First-principles data

ωB97X-D3(BJ) predicts that the homogeneous gas-phase silylation step Co(CH2CHCH2)(CO)3 + SiHCl3 → Co(SiCl3)(CO)3 + CH3CHCH2 has an activation entropy at 298 K and 1 bar (from separated reactants, singlet path) of -172.8 J/(mol K) and a zero-point contribution to the activation enthalpy (from separated reactants, singlet path) of -1.1 kJ/mol.